Computed values

We ran r2SCAN+rVV10 on Al2O3-MgO-ZrO2 glass (molar ratio 46:30.7:23.4) (remark: a learned potential made the glass) and found that its site-averaged Al Born charge is 2.82 e, its site-averaged Mg Born charge is 2.07 e, its site-averaged O Born charge is -1.99 e and its site-averaged Zr Born charge is 4.56 e.